{"compound": "Y2Ni3MnGe4", "space_group": "P-4m2, #115", "system": "(001)-plane biaxial strain: -1.6%", "method": "r²SCAN", "net spin moment [μ_B/atom]": 0.36}
{"compound": "Rh5Fe", "space_group": "P4/mmm, #123", "system": "external pressure of 15 GPa", "method": "r2SCAN+SOC", "remark": "not the ground state", "density of electronic states g(E) within roughly 0.2 eV on either side of the Fermi level [states/eV per atom]": 1.125, "maximum site-projected spin moment [μ_B]": 2.896, "largest magnitude of the atomic orbital moment μL [μ_B]": 0.051}
{"compound": "aluminum monotelluride (AlTe)", "space_group": "C2/m, #12", "method": "rev-vdW-DF2", "orientationally averaged effective hole mass (harmonic average) [m0]": 0.485}
{"compound": "Cs2NaNF6", "space_group": "Fm-3m", "method": "rev-vdW-DF2", "electron effective mass m* [m0]": 1.56}
{"compound": "LiLuNiPb", "space_group": "F-43m, #216", "system": "(001)-plane biaxial strain: +1%", "method": "HSE06", "remark": "doubtful: the k-points may have missed a band edge, or a crossing of bands", "calculated minimum vertical band gap [eV]": 0.987}
{"compound": "rubidium calcium hydride (RbCaH3)", "space_group": "Pm-3m, #221", "system": "(001)-plane biaxial strain: +2.4%", "method": "r²SCAN", "remark": "doubtful", "electron effective mass m* [m0]": 0.52}
{"compound": "Si3CSe8", "space_group": "C2", "method": "r2SCAN+D3(BJ)", "calculated minimum vertical band gap [eV]": 1.848}
{"compound": "Zr3Nb3Ir2", "space_group": "Pmm2, #25", "system": "+1.12% [100]/[001] shear strain", "method": "HSE06", "density of electronic states g(E) within roughly 0.2 eV on either side of the Fermi level [states/eV per atom]": 0.615, "E_strain [meV per atom]": 0.258, "shear stress [GPa]": 0.405}
{"compound": "CoVO4", "space_group": "Cmmm", "system": "-1% biaxial strain in the (100) plane", "method": "r²SCAN", "cell parameter a [Å]": 6.191, "lattice parameter b [Å]": 6.184, "c lattice constant [Å]": 2.800, "D_calc [g/cc]": 5.386, "mean nearest-neighbor separation [Å]": 1.861, "shortest O nearest-neighbour distance [Å]": 1.858}
{"compound": "mercury telluride (HgTe)", "space_group": "F-43m, #216", "method": "TM", "total-energy difference E − E_P42/mnm [meV per atom]": -47.59}
{"compound": "Cs2Hg2Br2I3Cl", "space_group": "Pm, #6", "system": "[001] axis strained uniaxially by -0.8%", "method": "GW (G0W0@HSE06)", "calculated minimum vertical band gap [eV]": 4.372}
{"compound": "KCd2F5", "space_group": "Immm, #71", "method": "PET-MAD-S 1.6 (machine-learned potential)", "G_Hill [GPa]": 23.87, "VRH-averaged elastic modulus E [GPa]": 63.83, "polycrystalline Poisson's ratio ν (Hill average)": 0.337, "longitudinal wave speed cL in a polycrystal [km s⁻¹]": 4.351, "aggregate shear-wave velocity VS [km s⁻¹]": 2.156, "ΘD (elastic) [K]": 295.4}
{"compound": "B7N3As2Sb2", "space_group": "R3m, #160", "method": "WC", "calculated band gap [eV]": 0.00}
{"compound": "Hf2ZrVSe8", "space_group": "C2/m, #12", "method": "BEEF-vdW", "net spin moment [μ_B/atom]": 0.10}
{"compound": "KAgHgS2", "space_group": "C2/m, #12", "system": "(010)-plane biaxial strain: +3%", "method": "GGA-PBEsol", "E_strain [meV per atom]": 4.347, "mean biaxial stress (tension positive) [GPa]": 0.856}
{"compound": "C4Br4S3", "space_group": "P-1", "method": "HSE06+D3(BJ)", "lowest optical phonon frequency at Γ (imaginary shown as negative) [cm^-1]": 23.70}
{"compound": "NiAl2", "space_group": "Fm-3m", "system": "on the lattice of NiSi2", "method": "LDA", "lowest optical phonon frequency at Γ (imaginary shown as negative) [cm^-1]": 349.6}
{"compound": "ZnGaAlS4", "space_group": "I-4, #82", "method": "r²SCAN", "cell parameter a [Å]": 5.303, "c lattice constant [Å]": 10.38, "D_calc [g/cc]": 3.302, "mean nearest-neighbor separation [Å]": 2.276, "shortest S nearest-neighbour distance [Å]": 2.261, "d_max from S to its first coordination shell [Å]": 2.342}
{"compound": "MnPd5Ni6", "space_group": "Pmm2, #25", "method": "GGA-PBEsol", "D_calc [g/cc]": 10.40, "mean nearest-neighbor separation [Å]": 2.523, "cell parameter a [Å]": 2.650, "lattice parameter b [Å]": 4.218, "c lattice constant [Å]": 13.42, "average of the 12 shortest interatomic distances from the Mn site [Å]": 2.545}
{"compound": "Co5Ni4", "space_group": "I4/mmm, #139", "system": "+2.25% [001]/[110] shear strain", "method": "GGA-PBEsol", "mean nearest-neighbor separation [Å]": 2.415, "shortest Ni nearest-neighbour distance [Å]": 2.415, "d_max from Ni to its first coordination shell [Å]": 2.490}
{"compound": "tantalum trisulfide (TaS3)", "space_group": "P2_1/m, #11", "method": "r2SCAN+D3(BJ)", "remark": "doubtful", "density of electronic states g(E) within roughly 0.4 eV on either side of the Fermi level [states/eV per atom]": 0.225}
{"compound": "FeCo2Ni9", "space_group": "P4/mmm, #123", "system": "external pressure of 8 GPa", "method": "LDA", "density of electronic states g(E) within roughly 0.4 eV on either side of the Fermi level [states/eV per atom]": 1.232, "spin polarization P close to the Fermi level [%]": -62.23, "maximum site-projected spin moment [μ_B]": 2.644, "MCA energy (positive for easy-axis anisotropy) [meV per atom]": -0.018, "magnetocrystalline anisotropy energy density (positive for an easy axis) [MJ/m³]": -0.298, "orbital contribution to the magnetic moment of the most magnetic element [μ_B]": 0.056}
{"compound": "ScB3N4", "space_group": "P-43m, #215", "method": "r2SCAN0", "calculated minimum vertical band gap [eV]": 5.826}
{"compound": "PtNi7", "space_group": "P-6m2, #187", "system": "(0001)-plane biaxial strain: -2.4%", "method": "r²SCAN", "V/N [A^3/atom]": 10.9}